Simulation summary

According to r2SCAN meta-GGA, Al3 Ga1 In2 Sb6 (#156) has a formation energy per atom of -0.23 eV atom⁻¹.
At the PBEsol+D3(BJ) level, F4 K1 Tl1 (#140) (remark: doubtful: it includes the strain energy of another functional's geometry) shows a formation energy per atom of -2.19 eV atom⁻¹.
According to r2SCAN meta-GGA, Mo1 N3 Zr2 (#164) (remark: doubtful: it includes the strain energy of another functional's geometry) has a formation energy per atom of -1.36 eV atom⁻¹.
According to PET-OMat-S (machine-learned potential), Ag1 Cu1 Rh1 (#156) has a formation energy per atom of 0.14 eV atom⁻¹.
At the PBE+D3(BJ) level, Mo1 S4 W1 (#6) shows a formation energy per atom of -0.99 eV atom⁻¹.
At the SevenNet-l3i5 (machine-learned potential) level, rock-salt BN (remark: doubtful: it includes the strain energy of another functional's geometry) shows a formation energy per atom of 0.87 eV atom⁻¹. Experiment gives BN (hexagonal, P63/mmc) a formation enthalpy of -59.97 kcal/mol (298 K, fluorine combustion calorimetry).
At the PET-OMat-S+D3(BJ) (machine-learned potential) level, Hg1 Lu2 S4 (#227) shows a formation energy per atom of -1.64 eV atom⁻¹.
At the SevenNet-0 (machine-learned potential) level, cubic CaTiO₃ (#221) shows a formation energy per atom of -3.12 eV atom⁻¹. Experiment gives CaTiO3 (Pnma) a formation enthalpy of -3.4379 eV/atom (298 K).
According to RPBE, S1 Se1 Te1 Zn3 (#156) has a formation energy per atom of -0.61 eV atom⁻¹.
According to PBE+D3(BJ), Bi1 Cl4 Cu1 (#12) has a formation energy per atom of -0.79 eV atom⁻¹.
At the DFT (PBE) level, K1 Ni1 Rb1 Sb2 (#63) shows a formation energy per atom of -0.35 eV atom⁻¹.
According to DFT (PBE), Se4 W1 Zr1 (#7) has a formation energy per atom of -0.55 eV atom⁻¹.
According to DFT (PBE), Sb2 W1 (#58) (remark: doubtful: it includes the strain energy of another functional's geometry) has a formation energy per atom of 0.40 eV atom⁻¹.
At the PBE+U level, Ca1 Co1 F6 Rb2 (#123) shows a formation energy per atom of -3.19 eV atom⁻¹.
At the LAK level, Hf1 O4 Sn1 (#47) (remark: doubtful: it includes the strain energy of another functional's geometry) shows a formation energy per atom of -2.99 eV atom⁻¹.
According to PBE+U, La3 Mn5 O14 Ti1 (#150) has a formation energy per atom of -2.71 eV atom⁻¹.
At the r2SCAN meta-GGA level, Ge1 N8 Sn5 (#82) shows a formation energy per atom of 0.19 eV atom⁻¹.
At the MACE-MPA-0 (machine-learned potential) level, Al1 Ga1 In2 Sb4 (#25) shows a formation energy per atom of -0.14 eV atom⁻¹.
At the DFT (PBE) level, Hf3 O8 Zr1 (#10) shows a formation energy per atom of -3.51 eV atom⁻¹.
According to DFT (PBE), N3 Nb2 Ta1 (#71) has a formation energy per atom of -0.96 eV atom⁻¹.
At the DFT (PBE) level, Ba1 Hf2 O6 Sn1 (#123) (remark: doubtful: it includes the strain energy of another functional's geometry) shows a formation energy per atom of -2.95 eV atom⁻¹.
At the DFT (PBE) level, Y1 Zn5 (#191) shows a formation energy per atom of -0.29 eV atom⁻¹.
According to DFT (PBE), a sheet of Sn3WS4Se4 (remark: doubtful: it includes the strain energy of another functional's geometry) has a formation energy per atom of -0.16 eV atom⁻¹.
At the DFT (PBE) level, C2 Pb1 Sn1 (#156) shows a formation energy per atom of 1.08 eV atom⁻¹.
According to DFT (PBEsol), Ga1 Mn3 N1 (#221) (moments aligned ferromagnetically) has a formation energy per atom of -0.43 eV atom⁻¹.
At the SevenNet-l3i5 (machine-learned potential) level, Cs1 Hf2 In1 O6 (#123) shows a formation energy per atom of -2.43 eV atom⁻¹.
According to DFT (PBEsol), MgCd2ZnO4 (P3m1) has a formation energy per atom of -1.51 eV atom⁻¹.
According to DFT-LDA, CdSnO2 (P4mm) has a formation energy per atom of -1.22 eV atom⁻¹.
At the DFT (PBEsol) level, Au2 Bi1 (#227) shows a formation energy per atom of -0.07 eV atom⁻¹.
According to AM05, Mg4 S1 Se3 (#156) has a formation energy per atom of -1.25 eV atom⁻¹.
At the DFT-LDA level, CuAsS2 (P-4m2) (remark: doubtful: it includes the strain energy of another functional's geometry) shows a formation energy per atom of -0.12 eV atom⁻¹.
According to DFT (PBE), W5Co2MnNi2 (P4/mmm) (remark: doubtful: it includes the strain energy of another functional's geometry) has a formation energy per atom of 0.23 eV atom⁻¹.